Simulation summary

Crystal; Space group; Case; Functional; Remark; Result
Cr₂VWN₄; P3m1, trigonal; -; PBEsol; doubtful: the average over energy may be far from the value at the Fermi level itself, and can even change the other way; near-Fermi-level density of states (DOS, window half-width ≈ 0.2 eV) 0.595 states/eV per atom
ordered Rb₁.₅K₀.₅ZnPb; Pm, monoclinic; -2.25% biaxial (001) strain at constant perpendicular cell length; r2SCAN; -; average electron effective mass 0.50 mₑ
M'-type LuTaO₄; -; ε_biax = -0.75% in the (010) plane; HSE06; -; extinction coefficient at 589 nm 0.000
stibnite Sb2S3; Pnma; +1.5% shear strain between [001] and [010]; r2SCAN+D3(BJ); -; "orientationally averaged effective hole mass (harmonic average) 0.654 mₑ; E(ε) − E(0) 0.557 meV atom⁻¹; shear stress τ 0.486 GPa"
BaFe4O7; P63/m; +2.25% uniaxial strain along [1-100], other dimensions held; HSE06; not the ground state; magnetic moment 1.67 μ_B/atom
BaHfN2O8; P-3; -; HSE06; -; V/N 12.4 A^3/atom
Zn₄Bi₂O; I4/mmm, tetragonal; -; r2SCAN; -; near-Fermi-level density of states (DOS, window half-width ≈ 0.2 eV) 0.268 states/eV per atom
Mn₄CuC₂As; P-6m2, hexagonal; -; r2SCAN; -; "transverse wave speed cT in a polycrystalline solid 3.073 km s⁻¹; Debye temperature from elastic constants 455.6 K"